| Formula | Case | Functional | Remark | Result |
|---|---|---|---|---|
| Al–N bond cleavage in Al(OH)$_2$(H$_2$O)-NHAl(OH)$_2$(H$_2$O) (a cluster model of AlN) by HF in aqueous solution | 3 extra explicit H2O, [etchant] = 1 M, incoming ligand coordinates to the metal first | ωB97M-V/C-PCM//B3LYP-D4 | this method missed its lab check; the metal has fewer neighbors than in many solids, so may react far more easily than its film; the metal may hold too few waters; ωB97M-V's barriers on metals are below measured ones; forms with a further bridge, which can be much lower, were left out | Gibbs free energy of activation ΔG‡ at 25 °C for the greatest climb from the reactants or any previously reached minimum 39.9 kJ/mol; log10 of the Eyring rate constant per bond (s⁻¹) at 25 °C and 1 M etchant 5.8 |
| scission by HF(aq) with CH3COOH(aq) of the Si–N bond in the Si(NH$_2$)$_3$-N(SiH$_3$)$_2$ cluster model of SiN_x | microsolvated by 3 additional H2O, c(preassociated etchant) = 1 mol/L, associative path | PBE0-D3(BJ)/SMD//B3LYP-D4 | this method missed its lab check; probably overstates the barrier, as another protonated group would leave first; another path, with a much lower barrier, may be taken instead; ωB97M-V's Si-N barriers are far below those from measured etch rates | ΔG‡ at 25 °C (maximum rise in G from the reactants or any prior on- or off-path minimum) 84.6 kJ/mol; log10 of the Eyring rate constant per bond (s⁻¹) at 25 °C and 1 M preassociated etchant -2.0 |
| aqueous oxidation of the Si-C bond of Si(OSiH3)3-CH3 (a cluster model of a low-k organosilicate) by H2O2 with F⁻ | 3 extra waters included explicitly, relative to the preassociated etchant at 1 M, multistep oxidation path | LC-ωPBE-D3(BJ)/SMD//B3LYP-D4 | this method missed its lab check | Gibbs free energy of activation ΔG‡ at 25 °C for the greatest climb from the reactants or any previously reached minimum 178.8 kJ/mol; log10 of the Eyring rate constant per bond (s⁻¹) at 25 °C and 1 M preassociated etchant -18.5 |
| the aqueous cleavage of the Ge-Ge bond of GeH2F-GeH3 (a cluster model of germanium) by water | 3 further explicit waters, in pure water, associative path | r2SCAN-D4/SMD//B3LYP-D4 | this method missed its lab check; ωB97M-V's barriers for Ge and SiGe are far above those from measured etch rates | Gibbs free energy of activation ΔG‡ at 25 °C for the greatest climb from the reactants or any previously reached minimum 139.9 kJ/mol; log₁₀(k$_{TST}$/s⁻¹) per bond (pure H₂O, 25 °C) -11.7 |
| H$_2$SO$_4$-assisted hydrolysis of the Si–O bond in the SiO$_2$ cluster model Si(OH)$_3$-OSi(OH)$_3$ in aqueous solution | microsolvated by 3 additional H2O, c(preassociated etchant) = 1 mol/L, associative path | LC-ωPBE-D3(BJ)/SMD//B3LYP-D4 | this method missed its lab check | Gibbs free energy of activation ΔG‡ at 25 °C for the greatest climb from the reactants or any previously reached minimum 74.4 kJ/mol; log10 of the Eyring rate constant per bond (s⁻¹) at 25 °C and 1 M preassociated etchant -0.2 |
| In–N bond cleavage in InCl$_2$(H$_2$O)-NH$_2$ (a cluster model of InN) by HF in aqueous solution | 3 extra explicit H2O, [etchant] = 1 M, incoming ligand coordinates to the metal first | LC-ωPBE-D3(BJ)/SMD//B3LYP-D4 | this method missed its lab check; the metal has fewer neighbors than in many solids, so may react far more easily than its film; the metal may hold too few waters; ωB97M-V's barriers on metals are below measured ones | Gibbs free energy of activation ΔG‡ at 25 °C for the greatest climb from the reactants or any previously reached minimum 62.2 kJ/mol; log10 of the Eyring rate constant per bond (s⁻¹) at 25 °C and 1 M etchant 1.9 |
| the aqueous oxidation of the Si-Ge bond of SiH(SiH3)2-GeH3 (a cluster model of SiGe) by HO2⁻ | 3 further explicit waters, etchant at 1 mol/L, multistep oxidation | LC-ωPBE-D3(BJ)/SMD//B3LYP-D4 | this method missed its lab check; ωB97M-V's barriers for Ge and SiGe are far above those from measured etch rates | Gibbs free energy of activation ΔG‡ at 25 °C for the greatest climb from the reactants or any previously reached minimum 73.3 kJ/mol; log10 of the Eyring rate constant per bond (s⁻¹) at 25 °C and 1 M etchant 0.0 |
| Si–O bond cleavage in SiF$_3$-OSiH$_3$ (a cluster model of SiO$_2$) by H$_2$SO$_4$ in aqueous solution | microsolvated by 3 additional H2O, c(preassociated etchant) = 1 mol/L, associative path | ωB97M-V/SMD//B3LYP-D4 | this method missed its lab check | Gibbs free energy of activation ΔG‡ at 25 °C for the greatest climb from the reactants or any previously reached minimum 65.6 kJ/mol; log10 of the Eyring rate constant per bond (s⁻¹) at 25 °C and 1 M preassociated etchant 1.3 |
| the aqueous cleavage of the Si-O bond of Si(OH)3-OSiH3 (a cluster model of SiO2) by HF2⁻ with NH4⁺ | 3 further explicit waters, etchant at 1 mol/L, its parts already together, associative path | LC-ωPBE-D3(BJ)/SMD//B3LYP-D4 | this method missed its lab check | Gibbs free energy of activation ΔG‡ at 25 °C for the greatest climb from the reactants or any previously reached minimum 53.8 kJ/mol; log10 of the Eyring rate constant per bond (s⁻¹) at 25 °C and 1 M preassociated etchant 3.4 |
| the aqueous cleavage of the Si-Cl bond of Si(SiH3)3-Cl (a cluster model of silicon after a halogen's etch) by HF2⁻ | 3 further explicit waters, etchant at 1 mol/L, direct path with no adduct | ωB97M-V/C-PCM//B3LYP-D4 | this method missed its lab check; rough, as its top isn't a saddle | ΔG‡ at 25 °C (maximum rise in G from the reactants or any prior on- or off-path minimum) 78.5 kJ/mol; log10 of the Eyring rate constant per bond (s⁻¹) at 25 °C and 1 M etchant -1.0 |
| B-O cleavage by aqueous OH⁻ etchant in a B(OH)F-OSi(OH)$_3$ cluster model of BSG (borosilicate glass) | 3 added explicit waters, c(etchant) = 1 mol/L, along the associative path | DLPNO-CCSD(T)/CBS//B3LYP-D4 plus ωB97M-V/SMD solvation | this method missed its lab check | Gibbs free energy of activation ΔG‡ at 25 °C for the greatest climb from the reactants or any previously reached minimum 67.2 kJ/mol; log10 of the Eyring rate constant per bond (s⁻¹) at 25 °C and 1 M etchant 1.0 |
| reaction in which Br$_2$ in water oxidizes the gallium–arsenic bond of the GaAs model cluster GaCl$_2$(H$_2$O)-AsH$_2$ | 3 more waters included explicitly, 1 mol dm⁻³ etchant, oxidation proceeds stepwise | ωB97M-V/SMD//B3LYP-D4 | this method missed its lab check; the metal has fewer neighbors than in many solids, so may react far more easily than its film; the metal may hold too few waters; ωB97M-V's barriers on metals are below measured ones | Gibbs free energy of activation ΔG‡ at 25 °C for the greatest climb from the reactants or any previously reached minimum 107.6 kJ/mol; log10 of the Eyring rate constant per bond (s⁻¹) at 25 °C and 1 M etchant -6.1 |
| Si–O bond cleavage in Si(OH)$_3$-OSiH$_3$ (a cluster model of SiO$_2$) by HF in aqueous solution | no further explicit waters, etchant at 1 mol/L, an alternative to the lowest path found, associative path | ωB97M-V/C-PCM//B3LYP-D4 | this method missed its lab check | Gibbs free energy of activation ΔG‡ at 25 °C for the greatest climb from the reactants or any previously reached minimum 101.2 kJ/mol |
| Si(NH$_2$)$_3$–NHCH$_3$ + H2O (aqueous Si–N cleavage, SiCN cluster model) | +3 explicit H2O, pure H2O, associative | r2SCAN-D4/SMD//B3LYP-D4 | this method missed its lab check; ωB97M-V's Si-N barriers are far below those from measured etch rates | Gibbs free energy of activation ΔG‡ at 25 °C for the greatest climb from the reactants or any previously reached minimum 53.3 kJ/mol; log₁₀(k$_{TST}$/s⁻¹) per bond (pure H₂O, 25 °C) 3.5 |
| reaction in which H$_2$O$_2$ in water oxidizes the germanium–silicon bond of the SiGe model cluster Ge(SiH$_3$)(OH)$_2$-SiH$_3$ | with 2 more explicit water molecules and 1 mol dm⁻³ etchant, oxidation in more than one step, not the most favourable route found | LC-ωPBE-D3(BJ)/SMD//B3LYP-D4 | this method missed its lab check; ωB97M-V's barriers for Ge and SiGe are far above those from measured etch rates | Gibbs free energy of activation ΔG‡ at 25 °C for the greatest climb from the reactants or any previously reached minimum 116.8 kJ/mol |
| aqueous cleavage of the Si-O bond of SiF3-OSO2OH (a cluster model of SiO2 in sulfuric acid) by acid hydrolysis with H3O⁺ | 3 added explicit waters, c(etchant) = 1 mol/L, along the associative path | ωB97M-V/SMD//B3LYP-D4 | this method missed its lab check; a lower path may exist; probably too high, as the hydronium must stay beside the bond | Gibbs free energy of activation ΔG‡ at 25 °C for the greatest climb from the reactants or any previously reached minimum 24.7 kJ/mol; log10 of the Eyring rate constant per bond (s⁻¹) at 25 °C and 1 M etchant 8.5 |
| Si–Ge bond cleavage in SiH(GeH$_3$)(SiH$_3$)-GeH$_3$ (a cluster model of SiGe) by HF in aqueous solution | 3 added explicit waters, c(etchant) = 1 mol/L, along the associative path | r2SCAN-D4/SMD//B3LYP-D4 | this method missed its lab check; ωB97M-V's barriers for Ge and SiGe are far above those from measured etch rates | Gibbs free energy of activation ΔG‡ at 25 °C for the greatest climb from the reactants or any previously reached minimum 107.7 kJ/mol; log10 of the Eyring rate constant per bond (s⁻¹) at 25 °C and 1 M etchant -6.1 |
| the aqueous cleavage of the Si-N bond of Si(OH)3-NHBH2 (a cluster model of SiBN) by H3PO4 | 3 further explicit waters, etchant at 1 mol/L, an alternative to the lowest path found, associative path | PBE0-D3(BJ)/SMD//B3LYP-D4 | this method missed its lab check; ωB97M-V's Si-N barriers are far below those from measured etch rates | Gibbs free energy of activation ΔG‡ at 25 °C for the greatest climb from the reactants or any previously reached minimum 97.8 kJ/mol |
| aqueous-phase Si–O bond scission in the SiO$_2$ cluster model Si(OSiH$_3$)$_2$F-OSiH$_3$ by HF in the presence of HCl | microsolvated by 3 additional H2O, c(preassociated etchant) = 1 mol/L, associative path | ωB97M-V/SMD//B3LYP-D4 | this method missed its lab check | Gibbs free energy of activation ΔG‡ at 25 °C for the greatest climb from the reactants or any previously reached minimum 60.0 kJ/mol; log10 of the Eyring rate constant per bond (s⁻¹) at 25 °C and 1 M preassociated etchant 2.3 |
| aqueous cleavage of the Zn-O bond of Zn(OH)(H2O)2-OZn(OH)(H2O)2 (a cluster model of an oxide of In, Ga, Zn or Sn, such as IGZO or ITO) by HF with H3O⁺ | microsolvated by 3 additional H2O, c(preassociated etchant) = 1 mol/L, entering ligand first adds to the metal center | ωB97M-V/SMD//B3LYP-D4 | this method missed its lab check; the metal has fewer neighbors than in many solids, so may react far more easily than its film; the metal may hold too few waters; ωB97M-V's barriers on metals are below measured ones; forms with a further bridge, which can be much lower, were left out | Gibbs free energy of activation ΔG‡ at 25 °C for the greatest climb from the reactants or any previously reached minimum 26.9 kJ/mol; log10 of the Eyring rate constant per bond (s⁻¹) at 25 °C and 1 M preassociated etchant 8.1 |
| wet-chemical Si-Si bond oxidation by aqueous peracetic acid in a Si(OH)F$_2$-SiH$_3$ cluster representing silicon | 3 more waters included explicitly, 1 mol dm⁻³ etchant, oxidation proceeds stepwise | ωB97M-V/SMD//B3LYP-D4 | this method missed its lab check | Gibbs free energy of activation ΔG‡ at 25 °C for the greatest climb from the reactants or any previously reached minimum 54.9 kJ/mol; log10 of the Eyring rate constant per bond (s⁻¹) at 25 °C and 1 M etchant 3.2; log_10 of the second-order transition-state theory rate constant per bond in M⁻¹ s⁻¹ (25 °C, dilute limit) 3.2 |
| OH⁻ attack on GeH$_2$(SiH$_3$)–H (molecular model of SiGe) in water with rupture of the Ge–H bond | reactants plus 3 explicit H2O, etchant conc. 1 M, direct non-adduct route | ωB97M-V/SMD//B3LYP-D4 | this method missed its lab check; ωB97M-V's barriers for Ge and SiGe are far above those from measured etch rates | Gibbs free energy of activation ΔG‡ at 25 °C for the greatest climb from the reactants or any previously reached minimum 120.5 kJ/mol; log10 of the Eyring rate constant per bond (s⁻¹) at 25 °C and 1 M etchant -8.3; log_10 of the second-order transition-state theory rate constant per bond in M⁻¹ s⁻¹ (25 °C, dilute limit) -8.3 |
| the aqueous cleavage of the Si-Ge bond of SiH2(OH)-Ge(SiH3)3 (a cluster model of SiGe) by F⁻ | 3 further explicit waters, etchant at 1 mol/L, associative path | PBE0-D3(BJ)/SMD//B3LYP-D4 | this method missed its lab check; ωB97M-V's barriers for Ge and SiGe are far above those from measured etch rates | Gibbs free energy of activation ΔG‡ at 25 °C for the greatest climb from the reactants or any previously reached minimum 48.5 kJ/mol; log10 of the Eyring rate constant per bond (s⁻¹) at 25 °C and 1 M etchant 4.3 |
| Hf–O bond cleavage in Hf(OH)$_3$-OHf(OH)$_3$ (a cluster model of HfO$_2$) by H$_2$SO$_4$ in aqueous solution | microsolvated by 3 additional H2O, c(preassociated etchant) = 1 mol/L, entering ligand first adds to the metal center | ωB97M-V/C-PCM//B3LYP-D4 | this method missed its lab check; the metal has fewer neighbors than in many solids, so may react far more easily than its film; the metal may hold too few waters; ωB97M-V's barriers on metals are below measured ones; forms with a further bridge, which can be much lower, were left out | Gibbs free energy of activation ΔG‡ at 25 °C for the greatest climb from the reactants or any previously reached minimum 83.6 kJ/mol; log10 of the Eyring rate constant per bond (s⁻¹) at 25 °C and 1 M preassociated etchant -1.9 |
| the aqueous cleavage of the Ge-Ge bond of Ge(GeH3)(OH)2-GeH3 (a cluster model of germanium) by HF2⁻ with NH4⁺ | 3 further explicit waters, etchant at 1 mol/L, its parts already together, direct path with no adduct | PBE0-D3(BJ)/SMD//B3LYP-D4 | this method missed its lab check; ωB97M-V's barriers for Ge and SiGe are far above those from measured etch rates | Gibbs free energy of activation ΔG‡ at 25 °C for the greatest climb from the reactants or any previously reached minimum 124.8 kJ/mol; log10 of the Eyring rate constant per bond (s⁻¹) at 25 °C and 1 M preassociated etchant -9.1 |
| aqueous cleavage of the Si-Sb bond of SiH2(OH)-SbH2 (a cluster model of antimony-doped silicon) by water | 3 additional explicit water molecules, pure water, direct pathway without an adduct | ωB97M-V/C-PCM//B3LYP-D4 | this method missed its lab check | Gibbs free energy of activation ΔG‡ at 25 °C for the greatest climb from the reactants or any previously reached minimum 59.2 kJ/mol; log₁₀(k$_{TST}$/s⁻¹) per bond (pure H₂O, 25 °C) 2.4 |
| aqueous oxidation of the Si-H bond of Si(OSiH3)3-H (a cluster model of silicon's native oxide) by H2O2 with H3O⁺ | 3 further explicit waters, etchant at 1 mol/L, its parts already together, a second alternative to the lowest path found, multistep oxidation | ωB97M-V/SMD//B3LYP-D4 | this method missed its lab check | Gibbs free energy of activation ΔG‡ at 25 °C for the greatest climb from the reactants or any previously reached minimum 140.2 kJ/mol |
| wet-etch step in which NH$_3$ in water breaks the Ge-O bond of Ge(OH)$_3$-OSiH$_3$ (cluster model of the oxide formed on SiGe) | 3 added explicit waters, c(etchant) = 1 mol/L, along the associative path | ωB97M-V/C-PCM//B3LYP-D4 | this method missed its lab check | Gibbs free energy of activation ΔG‡ at 25 °C for the greatest climb from the reactants or any previously reached minimum 63.7 kJ/mol; log10 of the Eyring rate constant per bond (s⁻¹) at 25 °C and 1 M etchant 1.6 |
| the aqueous cleavage of the Si-C bond of Si(CH3)2(OH)-CH3 (a cluster model of a low-k organosilicate) by HF | 3 further explicit waters, etchant at 1 mol/L, dissociative path | DLPNO-CCSD(T)/CBS//B3LYP-D4 plus ωB97M-V/SMD solvation | this method missed its lab check | Gibbs free energy of activation ΔG‡ at 25 °C for the greatest climb from the reactants or any previously reached minimum 169.1 kJ/mol; log10 of the Eyring rate constant per bond (s⁻¹) at 25 °C and 1 M etchant -16.8 |
| Al-O bond breaking by aqueous H$_2$O$_2$ in the Al(OH)$_2$(H$_2$O)-OSi(OH)$_3$ cluster model of Al silicate without splitting the etchant's O-O bond | 3 additional explicit water molecules, 1 M etchant, alternative to the lowest pathway found, incoming group binds to the metal first | PBE0-D3(BJ)/SMD//B3LYP-D4 | this method missed its lab check; the metal has fewer neighbors than in many solids, so may react far more easily than its film; the metal may hold too few waters; ωB97M-V's barriers on metals are below measured ones; forms with a further bridge, which can be much lower, were left out | Gibbs free energy of activation ΔG‡ at 25 °C for the greatest climb from the reactants or any previously reached minimum 63.1 kJ/mol |
| the aqueous cleavage of the Si-N bond of Si(NH2)2F-NHSiH3 (a cluster model of silicon nitride) by HF2⁻ | 2 further explicit waters, etchant at 1 mol/L, associative path | LC-ωPBE-D3(BJ)/SMD//B3LYP-D4 | this method missed its lab check; probably overstates the barrier, as another protonated group would leave first; ωB97M-V's Si-N barriers are far below those from measured etch rates | Gibbs free energy of activation ΔG‡ at 25 °C for the greatest climb from the reactants or any previously reached minimum 61.8 kJ/mol; log10 of the Eyring rate constant per bond (s⁻¹) at 25 °C and 1 M etchant 2.0 |
| OH⁻ attack on SiH$_2$(GeH$_3$)–H (molecular model of SiGe) in water with rupture of the Si–H bond | 3 added explicit waters, c(etchant) = 1 mol/L, along the associative path | PBE0-D3(BJ)/SMD//B3LYP-D4 | this method missed its lab check | Gibbs free energy of activation ΔG‡ at 25 °C for the greatest climb from the reactants or any previously reached minimum 66.3 kJ/mol; log10 of the Eyring rate constant per bond (s⁻¹) at 25 °C and 1 M etchant 1.2 |